Computed values

Neutral antisite Cu on the Mg sublattice in CuAgIrY3Mg3 in P3 (simulation box of 27 atoms) was studied in HSEsol, where its density of states within about 0.4 eV of the Fermi level equals 0.624 states/eV per atom.